Simulation summary

Q: What does DFT-HSE06 give for MgBeCd4S6 (Cm) (on the lattice of MgBeHg4S6)?
A: The theoretical energy gap is 2.87 eV.

Q: What does PET-OMAD-S (machine-learned potential) give for trigonal Ca$_2$Zn$_4$S$_5$Te (P3)?
A: The bulk modulus B is 53 GPa.

Q: What does PET-OMat-S (machine-learned potential) give for La5Cu4Al (P4/mmm)?
A: The C$_{44}$ is 22.27 GPa, the Hill-averaged Poisson ratio is 0.324, the polycrystalline longitudinal sound velocity is 3.480 km/s, the transverse acoustic velocity v$_T$ in polycrystalline form is 1.774 km/s and the θ$_D$^el is 202.4 K.

Task: estimate the DFT-HSE06 result for orthorhombic LaBiIn$_2$O$_6$ (Pmn2$_1$) (+1% (010) biaxial strain, out-of-plane dimension fixed).
Answer: theoretical smallest direct gap 3.986 eV and median optical transition energy 7.751 eV

Task: estimate the MEAM (force field) result for Mn2Fe3Co2 (I4mm).
Answer: bulk modulus B 172 GPa

Q: What does DFT-PBEsol give for tetragonal K$_2$NaGeOF$_5$ (I4mm) (+2.25% (110) biaxial strain)?
A: The harmonic mean of the directional hole effective masses is 2.679 mₑ, the energy relative to the unstrained structure is 2.659 meV atom⁻¹ and the average in-plane stress (tensile positive) is 1.702 GPa.

Q: What does rev-vdW-DF2 give for monoclinic Hf$_8$Ni$_4$As$_3$P (Cm) (-0.75% (001) biaxial strain)?
A: The theoretical energy gap is 0.00 eV.

Task: estimate the DFT-r2SCAN result for rhombohedral CsSbTe$_2$ (R3m).
Answer: bulk modulus B 27 GPa

Q: What does PET-OMat-S+D3(BJ) (machine-learned potential) give for Li3SeH (Pm-3m) (+1% biaxial strain in the (111) plane)?
A: The energy relative to the unstrained structure is 0.799 meV atom⁻¹ and the average in-plane stress (tensile positive) is 1.117 GPa.

Q: What does DFT-HSE06 give for monoclinic HfTi$_2$Si$_3$ (C2/c) (remark: doubtful: it includes the strain energy of another functional's geometry)?
A: The formation energy from the elements is -0.81 eV atom⁻¹.

Q: What does DFT-PBEsol give for hexagonal GdPdAl?
A: The formation energy from the elements is -0.86 eV atom⁻¹.

Q: What does MACE-MPA-0 (machine-learned potential) give for cubic Lu$_2$Pb$_2$O$_7$ (Fd$\bar{3}$m)?
A: The formation energy from the elements is -2.27 eV atom⁻¹.